In5Ga2AlSb8 [Amm2], Mg substituting for Ga, 1 in 4 / DFT-r2SCAN / computed widest DOS gap near the Fermi level E_F 0.266 eV / computed HOMO-LUMO gap 0.000 eV
TiNbSi4 [Amm2], (010) surface, 7.0 Å film / PET-OMat-S (machine-learned potential) / surface energy γ 1.87 J m⁻²